Computed values

compound  symmetry  case  functional  remark  result
bare silicon (001) surface with a 2×1 reconstruction  -  band of the bend of SiH bonded to three Si (2 modes per cell) at the reacting site after the step NH3(g) → NH2* + H* (at the two atoms of one dimer (bare Si and bare Si)), 2.4 nm² supercell  rev-vdW-DF2  not checked against measurements; the product may have lower forms  I$_{IR}$ per cell (E ⊥ surface) 0.5 km/mol
o-HfO$_{2}$  Pca2$_{1}$  yttrium–fluorine complex (Y$_{\mathrm{Hf}}$–F$_{\mathrm{O}}$), charge -1, spin 1/2, on the O site with 3 Hf at a mean 2.10 Å, about C1 symmetry, nucleus: O with 3 Hf at 2.05 to 2.17 Å and 1 Y at 2.91 Å, 2.17 Å from the atom with the most spin  DFT-HSE06  this charge is never the stable one; the electron may be partly the host's own  ¹⁷O A-tensor eigenvalue of smallest magnitude -7.09 MHz; principal component of A(¹⁷O) with the second-largest magnitude -7.36 MHz; oxygen-17 hyperfine interaction tensor eigenvalue farthest from zero -24.1 MHz; A$_{iso}$^core(¹⁷O) 3.97 MHz
low-density a-InGaZnO$_{4}$ (ρ = 5.53 g/cm³)  -  O atom (neighbours Ga at 1.82 Å (which has 4 O), In at 2.13 Å (3 O), In at 2.20 Å (6 O); 2.95 Å from the defect) at an O vacancy with one H 2.7 Å away (charge -1; as H on metal; the missing O was bonded to 2 In and 1 Zn; the metals nearest to the vacant site are Zn at 1.7 Å, In at 1.7 Å, In at 2.3 Å, Zn at 3.2 Å and In at 3.3 Å)  HSE06 ΔSCF on r2SCAN geometries  not checked against measurements; a learned potential made the glass; metals trap two of the electrons, and in HSE06 such forms are almost never as stable as charge +1; without the cell's charged background, about 0.2 eV higher per unit of positive charge  O 1s core-level binding energy shift relative to the O average in the defect-free film -0.36 eV
SiBr$_{3}$Cl* scission to SiBr$_{3}$* + Cl* on Si-terminated ZrSi$_{2}$ (021) (axis convention c < a < b)  -  -  RPBE//rev-vdW-DF2  not checked against measurements  energy change of the surface reaction, each species adsorbed on its own -1.26 eV